Computed values

At the r²SCAN on r²SCAN+rVV10 geometries level, a C atom (in C6H18HfN3; bonded to 3 H and N; one of 6 alike) of the adsorbed product of the step O-H* + HfCp(NMe2)3 → O-Hf(NMe2)3* + CpH on hydroxyl-covered monoclinic HfO₂(1̄11) with OH densities of 2.3 nm⁻² (terminal) and 2.3 nm⁻² (bridging) (coverage 0.76 per nm²) (remark: the product may have lower forms) shows a net Bader charge of the carbon atom in the ground state of 0.37 e, a Bader charge on core-ionised C, counting the hole's positive charge of -0.74 e, an extra electrons in the adsorbate's Bader volumes with the core hole relative to the ground state (overestimate of charge transfer) of 0.18 and a spread of initial-state C 1s binding-energy shifts over like sites (maximum minus minimum) of 0.19 eV.